When tetragonal BaTiO3(210) on a chalcopyrite AgInTe2(110) substrate, coincidence cell 2 is calculated with r2SCAN+rVV10 with HSE06 band edges, the band offset VBM(BaTiO3) − VBM(AgInTe2) is -2.50 eV and the band offset CBM(BaTiO3) − CBM(AgInTe2) is -0.00767 eV.

We ran r2SCAN+rVV10 with HSE06 band edges on rhombohedral NaYS2(10-14) on a tetragonal Ba4As2O(001) substrate and found that its band offset VBM(NaYS2) − VBM(Ba4As2O) is -1.62 eV and its band offset CBM(NaYS2) − CBM(Ba4As2O) is 0.431 eV.

When tetragonal MgF2(100) on a hexagonal MoTe2(0001) substrate is calculated with r2SCAN+rVV10 with HSE06 band edges, the band offset VBM(MgF2) − VBM(MoTe2) is -5.94 eV and the band offset CBM(MgF2) − CBM(MoTe2) is 2.48 eV.

We ran r2SCAN+rVV10 with HSE06 band edges on orthorhombic La3TaO7(001) on an orthorhombic LiC(011) substrate and found that its band offset VBM(La3TaO7) − VBM(LiC) is -0.0978 eV and its band offset CBM(La3TaO7) − CBM(LiC) is 0.187 eV.

We ran r2SCAN+rVV10 with HSE06 band edges on foordite SnNb2O6(100) on a Ruddlesden-Popper Ca3Ti2O7(110) substrate and found that its band offset VBM(SnNb2O6) − VBM(Ca3Ti2O7) is 1.65 eV and its band offset CBM(SnNb2O6) − CBM(Ca3Ti2O7) is 0.0973 eV.

When trigonal Cs2PtC2(10-10) on a monoclinic Cu2SiSe3(010) substrate is calculated with r2SCAN+rVV10 with HSE06 band edges, the band offset VBM(Cs2PtC2) − VBM(Cu2SiSe3) is 1.28 eV and the band offset CBM(Cs2PtC2) − CBM(Cu2SiSe3) is 1.38 eV.

We ran r2SCAN+rVV10 with HSE06 band edges on perovskite KMgH3(110) on a tetragonal InGaAs2(112) [zincblende (110)] substrate and found that its band offset VBM(KMgH3) − VBM(InGaAs2) is -2.20 eV and its band offset CBM(KMgH3) − CBM(InGaAs2) is 0.859 eV.

We ran r2SCAN+rVV10 with HSE06 band edges on rhombohedral NaErS2(0001) on an orthorhombic MgGeN2(100) substrate (remark: 4f levels left out) and found that its band offset VBM(NaErS2) − VBM(MgGeN2) is 1.54 eV and its band offset CBM(NaErS2) − CBM(MgGeN2) is 0.515 eV.

When hexagonal MoS2(0001) on a rhombohedral CdCN2(11-20) substrate is calculated with r2SCAN+rVV10 with HSE06 band edges, the band offset VBM(MoS2) − VBM(CdCN2) is -0.409 eV and the band offset CBM(MoS2) − CBM(CdCN2) is -2.56 eV.

When monoclinic Zn3Mo2O9(001) on a cubic GaAs(111)B substrate is calculated with r2SCAN+rVV10 with HSE06 band edges, the band offset VBM(Zn3Mo2O9) − VBM(GaAs) is -2.69 eV and the band offset CBM(Zn3Mo2O9) − CBM(GaAs) is 0.408 eV.

We ran r2SCAN+rVV10 with HSE06 band edges on trigonal CaSb2O6(10-11) on a hexagonal ZnO(10-10) substrate and found that its band offset VBM(CaSb2O6) − VBM(ZnO) is -1.49 eV and its band offset CBM(CaSb2O6) − CBM(ZnO) is 0.791 eV.

We ran r2SCAN+rVV10 with HSE06 band edges on orthorhombic MoO3(100) on a rhombohedral NaInS2(10-14) substrate and found that its band offset VBM(MoO3) − VBM(NaInS2) is -2.72 eV and its band offset CBM(MoO3) − CBM(NaInS2) is -2.32 eV.